Simulation summary

DSH+SOC gives NaAuBaSe2 (space group P2/c) (on the lattice of NaAuPbSe2) a calculated electronic band gap of 3.12 eV.
DFT (r2SCAN) gives TaB3 (space group C2/m, #12) a mean distance d_avg of the 12 nearest atoms from the Ta site of 2.409 Å.